Simulation summary

Calculations on MgCdSSe (P3m1) with DFT (PBEsol) yield a K0 of 54 GPa.

With MACE-MPA-0 (machine-learned potential), we obtain for sodium lithium niobium oxide (NaLiNb₂O₆) (Cmmm) a K0 of 134 GPa.

Calculations on L12 LuAl3 (Pm-3m) with DFT (PBE) yield a K0 of 80 GPa.

Calculations on GaIn₃TeSe₃ (Pm) with PBE+D3(BJ) yield a K0 of 27 GPa.

With PET-MAD-S 1.6+D3(BJ) (machine-learned potential), we obtain for indium gallium aluminum antimonide (In₃GaAlSb₅) (Cm) a K0 of 46 GPa.

With DFT (LDA), we obtain for aluminum trichloride (AlCl₃) (R3̄c) a K0 of 54 GPa.

Calculations on Al₃Ga₃NAs₅ (Pm) with PET-MAD-S 1.6 (machine-learned potential) yield a K0 of 76 GPa.

With PET-MAD-S 1.6 (machine-learned potential), we obtain for platinum bismuth antimonide (Pt₄Bi₇Sb) (R3) a K0 of 92 GPa.

Calculations on Zn₂SSe (R3m) with DFT (PBEsol) yield a K0 of 71 GPa.

With MACE-MPA-0 (machine-learned potential), we obtain for CaMg₄Zr intermetallic (P6̄m2) a K0 of 40 GPa.

With DFT (LDA), we obtain for tungsten molybdenum nitride (WMoN₂) (P6₃/mmc) a K0 of 418 GPa.

Calculations on Nb₂Ti₃C₂N₃ (Imm2) with MACE-MPA-0 (machine-learned potential) yield a K0 of 280 GPa.

With DFT (PBEsol), we obtain for cubic gallium antimonide a K0 of 51 GPa. In experiments on it, the bulk modulus is 56.3 GPa (zincblende).

With DFT (PBEsol), we obtain for lithium niobium sulfide (Li₃NbS₄) (P4̄3m) a K0 of 12 GPa.

With PBE+D3(BJ), we obtain for SnHfSSe₃ (P3m1) a K0 of 36 GPa.

Calculations on HfMg₂SiO₆ (R3) with DFT (PBEsol) yield a K0 of 162 GPa.

With PET-MAD-S 1.6 (machine-learned potential), we obtain for SrBaF₂Cl₂ (R3̄m) a K0 of 30 GPa.

Calculations on SnSi3O8 (Pmmm) with MACE-MPA-0 (machine-learned potential) yield a K0 of 246 GPa.

With PET-OMat-S (machine-learned potential), we obtain for ruthenium cobalt boride (RuCoB₂) (I4̄m2) a K0 of 268 GPa.

With vdW-DF-C09, we obtain for CdSiMoO₆ (P312) a K0 of 149 GPa.

With GFN1-xTB (tight binding), we obtain for tin silicide (SnSi₁₁) (C2) a K0 of 85 GPa.

With DFT (PBE), we obtain for hafnium mononitride (HfN) (P6₃/mmc) a K0 of 254 GPa. Experimentally, HfN (Fm-3m) has a bulk modulus of 260 GPa.

With MACE-MPA-0 (machine-learned potential), we obtain for Al₂Ga₂N₃Sb (Pm) a K0 of 67 GPa.

Calculations on fcc titanium with CHGNet 0.3.0 (machine-learned potential) yield a K0 of 84 GPa. When Ti (α (hcp), P63/mmc) is measured, the bulk modulus is 105.1 GPa.